{"formula": "Al1 Cu1 Pt2", "sg": "P4/mmm", "case": "neutral Pt vacancy defect, 32-atom host supercell, chemical potentials taken from the elemental phases", "xc": "PET-OMAD-S (machine-learned potential)", "defect formation energy [eV]": 2.04}
{"formula": "S4 Ta1 W1", "sg": "P-6m2", "case": "neutral W vacancy defect, 24-atom host supercell, chemical potentials taken from the elemental phases", "xc": "r²SCAN", "remark": "doubtful: it includes the strain energy of another functional's geometry", "defect formation energy [eV]": 6.37}
{"formula": "PdNb2S6", "case": "neutral Nb vacancy in a sheet, 27-atom cell, from the pure elements", "xc": "PET-OMAD-S (machine-learned potential)", "defect formation energy [eV]": 6.16}
{"formula": "Ge2BiSbTe5", "sg": "Cm", "case": "neutral Te vacancy (site 4 of 5), 36-atom cell, from the pure elements", "xc": "PET-OMAD-S (machine-learned potential)", "defect formation energy [eV]": 1.42}
{"formula": "Ge1 Si3 Sn1", "sg": "R3m", "case": "neutral Si vacancy defect (site 5 of 6), 30-atom host supercell, chemical potentials taken from the elemental phases", "xc": "r²SCAN", "remark": "doubtful: it includes the strain energy of another functional's geometry", "defect formation energy [eV]": 3.60}
{"formula": "Al3 B8 Mg1", "sg": "P6/mmm", "case": "neutral Mg vacancy defect, 48-atom host supercell, chemical potentials taken from the elemental phases", "xc": "PET-OMat-S (machine-learned potential)", "defect formation energy [eV]": 1.17}
{"formula": "fluorite-type lanthanum dihydride", "case": "neutral La vacancy defect, 48-atom cell, H-rich growth conditions", "xc": "PET-OMat-S (machine-learned potential)", "defect formation energy [eV]": 1.23}
{"formula": "Ge1 N2 O1 Si1", "sg": "P1", "case": "neutral Si antisite on the Ge site, 30-atom host supercell, chemical potentials taken from the elemental phases", "xc": "MACE-MPA-0 (machine-learned potential)", "defect formation energy [eV]": -2.67}
{"formula": "BiSb3S2Te4", "sg": "Cm", "case": "neutral Bi-on-Te antisite (site 3 of 4), 30-atom cell, from the pure elements", "xc": "PBE+D3", "remark": "doubtful: it includes the strain energy of another functional's geometry", "defect formation energy [eV]": 1.02}
{"formula": "Al1 As1 In1 Sb1", "sg": "Pmm2", "case": "neutral Al vacancy defect, 32-atom host supercell, chemical potentials taken from the elemental phases", "xc": "GGA-PBE", "remark": "doubtful", "defect formation energy [eV]": 2.30}
{"formula": "B2 Mo3", "sg": "P4/mbm", "case": "neutral Mo vacancy defect (6-fold site), 30-atom cell, B-rich growth conditions", "xc": "GGA-PBE", "defect formation energy [eV]": 1.98}
{"formula": "Ga1 Lu1 O3", "sg": "C2/m", "case": "neutral O vacancy defect (site 2 of 3), 30-atom host supercell, chemical potentials taken from the elemental phases", "xc": "GGA-PBEsol", "remark": "doubtful", "defect formation energy [eV]": 5.04}
{"formula": "hexagonal Ag2O", "sg": "P-3m1", "case": "neutral Ag vacancy, 27-atom cell, O-rich", "xc": "LDA", "defect formation energy [eV]": 1.29}
{"formula": "Ga1 La1 Te3", "sg": "P3m1", "case": "neutral Te antisite on the Ga site, 35-atom host supercell, chemical potentials taken from the elemental phases", "xc": "optB88-vdW", "remark": "doubtful: it includes the strain energy of another functional's geometry", "defect formation energy [eV]": 1.95}
{"formula": "S3 Se1 V1 W1", "sg": "P3m1", "case": "neutral S vacancy defect (site 3 of 3), 24-atom host supercell, chemical potentials taken from the elemental phases", "xc": "PBE+D3(BJ)", "defect formation energy [eV]": 2.08}
{"formula": "H4 Li4 Rh1", "sg": "I4/m", "case": "neutral H vacancy defect, 36-atom host supercell, chemical potentials taken from the elemental phases", "xc": "GGA-PBEsol", "defect formation energy [eV]": 0.95}